{"formula": "Cu2 In2 Ni1 Pd1 Zr2", "sg": "No. 115", "xc": "HSE12s", "D(E) averaged from about 0.2 eV below to about 0.2 eV above EF [states/eV per atom]": 0.292}